DFT results

HSE06 gives MoNd₃O₇ [P2₁2₁2₁] (remark: 4f moments left out) a magnetic moment per atom of 0.0 μB/atom. HSE06 predicts that PbSr₃₅Ba₁₈O₅₄ [P1] has a calculated E_g of 3.3 eV.